Simulation summary

Sn$_6$Si$_5$C [Cm, monoclinic]
functional: r2SCAN meta-GGA
near-Fermi-level density of states (DOS, window half-width ≈ 0.4 eV): 0.120 states/eV per atom